Computed values

Formula, Symmetry, Case, Method, Remark, Magnetic moment [μB/atom]
Fe5Pt4Pd, Pmmm, at 4 GPa, PBEsol, -, 1.59
Ca₂RuO₄, Cmce, at a pressure of 16 GPa, HSE06, -, 0.29
Y2PdMn3Ga4, P-4m2, -, r2SCAN, -, 1.14
Ti₂Cu₃, I4/mmm, -, WC, -, 0.14
Fe₆CN₂, P3̄1m, at a pressure of 5 GPa, rSCAN, -, 1.29
Hf₂CrMoN₂, Amm2, -, HSE06, doubtful, 0.48
Mg₃FeO₄, Cmmm, -, HSE06, not the ground state, 0.00
Y₂Mo₂O₇ pyrochlore, -, (001) in-plane biaxial strain of +2%, PBEsol, -, 0.36
Fe₄P₅O₁₃, P1̄, -, vdW-DF2, "not the ground state; doubtful: the cells may be in different spin or electronic states, so their differences needn't come from the stated change", 0.79
MnS₆F₂, C2/m, ferromagnetic (110) sheets with alternating magnetization, BEEF-vdW, -, 0.00
Cr₅Ir, P4/mmm, at a pressure of 8 GPa, r2SCAN, doubtful, 0.41
Fe₇Pd₉, I4/mmm, (110) in-plane biaxial strain of +1%, PBEsol, not the ground state, 0.24
MnAlSbS, R3m, -, HSEsol, not the ground state, 1.25
RbCeS2, R-3m, +2.25% shear strain between [11-20] and [0001], mTASK, -, 0.25
Ni3Mn3Ga2, Pmmm, on the lattice of Ni3Zn3Ga2, r2SCAN, -, 1.56
Mn₂Pt₅Co, P3m1, -, r2SCAN, -, 1.38